DFT results

formula	system	theory	remark	fraction of the band's vibrational character from the assigned motion [%]
Si(100)-(2×1), with one OH and one H on each dimer, and every OH on the same side of the row	band of the bend of OH bonded to Si (2 modes per cell) at the reacting site before the step O-H* + MoO2Cl2 → O-MoO2Cl* + HCl, 1.2 nm² cell	r²SCAN+rVV10	-	73
amorphous SiO2 with 4.1 OH per nm²	band of the twist of CH2 bonded to C and N (mixed with the bend of OH bonded to Si; the higher in wavenumber of 2 such; one mode per cell) at the reacting site after the step O-H* + SiMe3(NC4H8) → O-SiMe2(NC4H8)* + CH4, 1.5 nm² cell	r²SCAN+rVV10	one small patch, and a learned potential made the glass; the product may have lower forms	55
(0001)-oriented β-Si₃N₄ with 6.0 NH₂ and 6.0 NH surface species per nm²	band of the Si-N stretch of NH2 bonded to Si (mixed with the motion of the slab's own bonds; the higher in wavenumber of 2 such; 2 modes per cell) at the reacting site after the step N-HfCl(NH2)2* + NH3 → N-Hf(NH2)3* + HCl (earlier: HfCl4 binds at N-H and loses Cl as HCl, then NH3 replaces the grafted group's Cl with NH2, releasing HCl (twice)), cell area 1.5 nm²	r²SCAN+rVV10	the product may have lower forms; less sure, as it couples to atoms that were held	56